PBEsol predicts that MnAuSb in F-43m (remark: not the ground state) has a calculated density of 9.740 g/cm^3, an average distance from each atom to its closest neighbor of 2.745 angstrom, a lattice parameter along the a axis of 6.340 angstrom and an avg. NN distance at the Au site (8 neighbors) of 2.745 angstrom. In experiments on MnAuSb (F-43m), a = 6.377 Å (C1_b half-Heusler, 298 K). LDA gives ThMnSe3 in Cmcm (remark: not the ground state) a DOS near E_F (about ±0.2 eV) of 0.305 states/eV per atom, a spin polarization around the Fermi energy of 27.17 % and a maximum local spin moment of 3.971 Bohr magnetons.